Calculated properties

With PBEsol, we obtain for Ge1 O13 Sn2 Ta4 (space group P1, no. 1) a G of 66 GPa and an E of 165 GPa.
Calculations on Co1 Ni1 P6 (space group C2/m, no. 12) with r2SCAN yield a G of 104 GPa and an E of 251 GPa.
Calculations on L12 MgAl3 with r2SCAN yield a G of 43 GPa and an E of 109 GPa.
With r2SCAN, we obtain for Bi1 O2 Se1 Y1 (space group Cmcm, no. 63) a G of 34 GPa and an E of 90 GPa.
Calculations on Al1 Fe2 Rh3 (space group P-3m1, no. 164) with r2SCAN yield a G of 86 GPa and an E of 228 GPa.
With r²SCAN+rVV10, we obtain for Sc3As2S (space group Immm) a G of 68 GPa and an E of 166 GPa.
With r2SCAN, we obtain for Co1 Cu1 Fe4 (space group P3m1, no. 156) a G of 80 GPa and an E of 208 GPa.
With r2SCAN, we obtain for Bi1 O2 Sc2 (space group I4/mmm, no. 139) a G of 36 GPa and an E of 94 GPa.
With r2SCAN, we obtain for S3 Sc2 (space group C2/m, no. 12) a G of 39 GPa and an E of 97 GPa.
In experiments on Al2 O3 (phase not stated), the shear modulus is 163 GPa (polycrystal, 298 K) and the Young's modulus is 379 GPa (fibre). Calculations on Al2 O3 (space group P-3m1, no. 164) with r2SCAN yield a G of 80 GPa and an E of 209 GPa.
With r²SCAN+rVV10, we obtain for P2 Se2 Si1 Zn3 (space group P-4m2, no. 115) a G of 41 GPa and an E of 105 GPa.
Calculations on Mg2GaSbTe2 (space group P3m1) with r²SCAN+rVV10 yield a G of 18 GPa and an E of 46 GPa.
With r²SCAN+rVV10, we obtain for Ba1 Cu2 Si1 Te4 (space group P3121, no. 152) a G of 23 GPa and an E of 59 GPa.
With r2SCAN, we obtain for ZnGaTiN3 (space group P21) a G of 75 GPa and an E of 198 GPa.
With r²SCAN+rVV10, we obtain for K1 Sb1 Sn1 (space group R-3m, no. 166) a G of 16 GPa and an E of 40 GPa.
With r2SCAN, we obtain for Cr3 F10 H1 Li13 Mn2 Si10 (space group P4mm, no. 99) a G of 67 GPa and an E of 162 GPa.
With r2SCAN, we obtain for O6 Sb2 Zn1 (space group P-31m, no. 162) a G of 58 GPa and an E of 154 GPa.
Experimentally, O5 Rb2 Si2 (amorphous) has a shear modulus of 13.9 GPa. Calculations on O5 Rb2 Si2 (space group C2/c, no. 15) with PBEsol yield a G of 12 GPa and an E of 32 GPa.
Calculations on Bi1 Ge1 Te3 (space group R-3, no. 148) with r2SCAN yield a G of 10 GPa and an E of 25 GPa.
With r2SCAN, we obtain for Al5 O15 P3 (space group C2, no. 5) a G of 39 GPa and an E of 93 GPa.
With r²SCAN+rVV10, we obtain for Pb1 S5 Sn2 (space group Pnma, no. 62) a G of 19 GPa and an E of 44 GPa.
Calculations on Fe1 Ge1 Mg1 (space group P4/nmm, no. 129) with r2SCAN yield a G of 46 GPa and an E of 118 GPa.
With r²SCAN+rVV10, we obtain for Al1 Na1 Te3 (space group Pnma, no. 62) a G of 12 GPa and an E of 31 GPa.
With r²SCAN+rVV10, we obtain for B6 Be3 La2 O15 (space group Cc, no. 9) a G of 120 GPa and an E of 290 GPa.
Calculations on Hg1 S4 Tl2 (space group I-42m, no. 121) with r²SCAN+rVV10 yield a G of 14 GPa and an E of 37 GPa.
With r²SCAN+U, we obtain for Cd2 Ni1 O4 (space group C2/m, no. 12) a G of 37 GPa and an E of 102 GPa.
Calculations on F3 N1 (space group R3m, no. 160) with r²SCAN+rVV10 yield a G of 5 GPa and an E of 12 GPa.
With r²SCAN+rVV10, we obtain for Pb3SnGe4Te8 (space group R3m) a G of 22 GPa and an E of 55 GPa.
With r2SCAN, we obtain for Al3 Co1 Cu1 (space group P3m1, no. 156) a G of 94 GPa and an E of 230 GPa.
Calculations on ordered BaIn1.5Ga0.5P2 (space group P3m1, no. 156) with r²SCAN+rVV10 yield a G of 36 GPa and an E of 90 GPa.
Calculations on Ir1 Sc1 Se3 (space group P21/c, no. 14) (spin polarization neglected) with r2SCAN yield a G of 45.6 GPa and an E of 119 GPa.
Calculations on N2 Na1 O2 Sc2 Zr1 (space group R-3m, no. 166) with PBEsol yield a G of 105 GPa and an E of 257 GPa.